DFT results

amorphous InGaZnO4 (cooled at 270 K/ps), O atom (bonded to 1 In, 1 Ga and 1 Zn at 1.87 to 2.07 Å), defect-free, quenched sample 4 | r2SCAN with semicore states (remark: such values missed their lab check; a learned potential made the glass) | ¹⁷O C_Q 5.59 MHz